Calculated properties

Calculations on gaseous [Ge(NEtMe)2]2 with PBE0-D3(BJ) yield a shortest Ge-N distance, centre to ligand of 1.861 angstrom, a longest Ge-N bond length, centre to ligand of 2.103 angstrom, an intrinsic atomic orbital (IAO) charge of the central Ge atom of 0.49 e, a q(Ge) of the central atom from Bader analysis of 1.11 e and an interatomic distance between the two central atoms of 3.130 angstrom.
Calculations on gaseous Ge(NMe2)3(OiPr) with PBE0-D3(BJ) yield a shortest Ge-N distance, centre to ligand of 1.811 angstrom, a longest Ge-N bond length, centre to ligand of 1.827 angstrom, a Ge-O bond length (central atom to ligand) of 1.774 angstrom, an intrinsic atomic orbital (IAO) charge of the central Ge atom of 1.39 e and a q(Ge) of the central atom from Bader analysis of 2.27 e.
With ωB97X-D3(BJ), we obtain for gaseous Ge(NHMe)4⁺ (doublet, cation of: tetrakis(methylamino)germane) a smallest germanium–nitrogen internuclear separation (central atom to ligand) of 1.784 angstrom, a longest Ge–N distance from the central atom to a ligand of 1.994 angstrom, a smallest N–Ge–N bond angle of 99 ° and a θ_max(N–Ge–N) of 122 °.